First-principles data

Ni₃CoS₄ [P-43m, no. 215] by r²SCAN -> Ni 3d electron count per atom (filled states) 8.7, occupied Ni 3d band centre relative to E_F -2.27 eV, Co 3d electron count per atom (filled states) 7.7, occupied Co 3d band centre relative to E_F -3.11 eV, S 3p electron count per atom (filled states) 4.5, occupied S 3p band centre relative to E_F -4.72 eV